DFT results

* fresnoite (Ba2TiSi2O8): r2SCAN+U compression modulus 90 GPa [measured: bulk modulus = 77.6 GPa (fresnoite, 298 K, adiabatic)]
* Nd3Lu (No. 221): r²SCAN compression modulus 36 GPa